DFT results

polar o-phase (Pca21) Hf0.5Zr0.5O2 (110) film with 8 layers of metal ions and vacuum on both sides, polar c axis, layer-by-layer Hf/Zr ordering, no adsorbates by HSE06 on r2SCAN+rVV10 geometries (remark: this method missed its lab check; the k-mesh can miss a band edge) → ionization energy from the bulk VBM averaged over both surfaces 6.83 eV
slab model of the cubic ZrO2 (100) surface (Fm-3m, free-standing, 5 cation layers), unpassivated, symmetry enforced by HSE06 on r2SCAN+rVV10 geometries (remark: not checked against measurements; keeps its phase only while its symmetry is held; the k-mesh can miss a band edge) → two-surface average ionization energy (IE) 8.21 eV, electron affinity E_vac − E_C (avg. of both sides) 3.58 eV, theoretical E_g (counting any surface states) 4.6 eV
free-standing (111) slab of monoclinic (P21/c) HfO2 with 5 cation layers, 4 O adsorbed as peroxide per 49 Å² cell on each surface by one-shot HSE06 on r2SCAN+rVV10 orbitals and geometries (remark: not checked against measurements; the k-mesh can miss a band edge) → two-surface average ionization energy (IE) 8.09 eV, electron affinity E_vac − E_C (avg. of both sides) 3.44 eV, theoretical E_g (counting any surface states) 4.7 eV